DFT results

When a two-dimensional (2D) nanosheet of NbS₂Br₂ is calculated with WC, the VBM depth below vacuum is 5.6 eV.
We ran DFT (r2SCAN) on the (11-20) surface of Eu2PI (space group R-3m) (6.4 Å film) and found that its surface energy is 0.8 J/m2.